Task: estimate the r²SCAN result for Mg2Au2Ga (No. 71).
Answer: E_form -0.45 eV atom⁻¹

Task: estimate the DFT-LDA result for NiCuF6 (No. 148).
Answer: magnetization M 0.12 μB per atom

Task: estimate the HSE result for Ti2TaC (P63/mmc).
Answer: computed VBM–CBM gap 0.00 eV

Q: What does HISS give for Mn2Ni3AlS8 (No. 166)?
A: The volume per atom is 17.7 Å^3/atom.

Q: What does GGA-PBEsol give for KCaHgSb (No. 215) (with the lattice vectors of KBaHgSb)?
A: The Voigt–Reuss–Hill shear modulus is 11.38 GPa, the polycrystalline Young's modulus (Hill) is 26.51 GPa, the C11 is 34.87 GPa, the C12 is 2.38 GPa and the C44 is 8.93 GPa.

Q: What does GGA-PBEsol give for Ca2LaPt2PdSn3 (No. 38)?
A: The lowest zone-centre optic mode frequency (negative when imaginary) is 71.10 cm^-1.

Q: What does GGA-PBEsol give for RuCo6Ni (P4/mmm)?
A: The magnetization M is 1.03 μB per atom.

Q: What does rev-vdW-DF2 give for CrPTe3 (C2/m) (-1% biaxial strain in the (001) plane)?
A: The volume per atom is 26.7 Å^3/atom.